DFT results

Crystal; Symmetry; Case; Theory; Surface energy [J/m²]
(11-20)-oriented In5N3As2 surface; R-3m, rhombohedral; 5.2 Å thick layer; PET-OMat-S (machine-learned potential); 0.54
Ge2Bi2Se5; Cm; (010) surface, 5.7 Å film; PET-OMAD-S (machine-learned potential); 0.13